First-principles data

Ru(Me-amd)2(CO)2 adsorbed on Al/Ru-terminated RuAl(110) (Me-amd: N,N'-dimethylacetamidinate) was studied in detailed balance with unit sticking on optB88-vdW//rev-vdW-DF2 (remark: the same calculation in rev-vdW-DF2 missed its lab check on binding energies; some starts fell apart, so it may be short-lived), where its log10 of the desorption rate constant in s⁻¹ (200 °C) equals -18.5, its log10 of the desorption rate constant in s⁻¹ (300 °C) equals -10.8 and its log10 of the desorption rate constant in s⁻¹ (400 °C) equals -5.4.
Cu(dmap)2 adsorbed on Al/Cu-terminated θ-CuAl2(101) (dmap: 1-dimethylamino-2-propoxide) was studied in detailed balance with unit sticking on rev-vdW-DF2 (remark: this method missed its lab check on binding energies; a bond is so stretched that an adsorbate may be little more than its pieces; some starts fell apart, so it may be short-lived), where its log10 of the desorption rate constant in s⁻¹ (200 °C) equals -24.9, its log10 of the desorption rate constant in s⁻¹ (300 °C) equals -17.5 and its log10 of the desorption rate constant in s⁻¹ (400 °C) equals -12.3.
Within detailed balance with unit sticking on optB88-vdW//rev-vdW-DF2, AlCpCl2 adsorbed on Al-terminated Ni2Al3(10-11) (remark: the same calculation in rev-vdW-DF2 missed its lab check on binding energies) is found to have a log10 of the desorption rate constant in s⁻¹ (200 °C) of -10.3, a log10 of the desorption rate constant in s⁻¹ (300 °C) of -5.6 and a log10 of the desorption rate constant in s⁻¹ (400 °C) of -2.4.
CH3N(CH3)CH2CH2NCH2 on the Al-terminated (100) surface of NiAl was studied in detailed balance with unit sticking on r²SCAN+rVV10//rev-vdW-DF2 (remark: the same calculation in rev-vdW-DF2 missed its lab check on binding energies), where its log10 of the desorption rate constant in s⁻¹ (200 °C) equals -18.3, its log10 of the desorption rate constant in s⁻¹ (300 °C) equals -11.5 and its log10 of the desorption rate constant in s⁻¹ (400 °C) equals -6.8.
the SiBr3N(CH3)2 adsorbate on the Si termination of HfSi(210) (axis convention b < c < a) was studied in detailed balance with unit sticking on rev-vdW-DF2 (remark: this method missed its lab check on binding energies), where its log10 of the desorption rate constant in s⁻¹ (200 °C) equals 6.6, its log10 of the desorption rate constant in s⁻¹ (300 °C) equals 8.5 and its log10 of the desorption rate constant in s⁻¹ (400 °C) equals 9.8.
Within detailed balance with unit sticking on rev-vdW-DF2, atomic F adsorbed on Rh(100) (remark: this method missed its lab check on binding energies) is found to have a log10 of the desorption rate constant in s⁻¹ (200 °C) of -28.0, a log10 of the desorption rate constant in s⁻¹ (300 °C) of -20.6 and a log10 of the desorption rate constant in s⁻¹ (400 °C) of -15.4.
Within detailed balance with unit sticking on optB88-vdW//rev-vdW-DF2, AlF3(ads) on Pt(111) (remark: the same calculation in rev-vdW-DF2 missed its lab check on binding energies) is found to have a log10 of the desorption rate constant in s⁻¹ (200 °C) of 4.9, a log10 of the desorption rate constant in s⁻¹ (300 °C) of 6.7 and a log10 of the desorption rate constant in s⁻¹ (400 °C) of 7.9.